compound	symmetry	system	theory	mean distance to the nearest neighbour [Å]	distance between the film's outermost nuclei [Å]	shortest distance between two atoms [Å]
Mg2Rh3In	Cmmm	(100) surface, 11.0 Å film	DFT-r2SCAN	2.674	9.068	2.625